Calculated properties

Task: estimate the PBEsol ΔSCF on r2SCAN+rVV10 geometries result for a surface Al atom (bonded to 3 O, and to N of the adsorbate; 0.5 Å above the adsorbate-free surface's top heavy atom) beside the adsorbed product of the step SiMe3(NMe2) → SiMe3* + NMe2* on clean α-Al2O3(0001) (coverage 0.73 per nm²) (remark: its lab check passed, but had no case like this; its calibration, in a metal, may not carry over; the product may have lower forms).
Answer: Al 2p3/2 binding energy (referenced to the vacuum level of the adsorbate-free surface, calibrated to one measured line) 77.05 eV